At the r2SCAN level, orthorhombic BLa3N4 (Cmc2_1) shows a volume per atom of 15.5 Å^3/atom.
At the r²SCAN+D4 level, monoclinic ClNO3 (P2_1) shows a volume per atom of 18.1 Å^3/atom.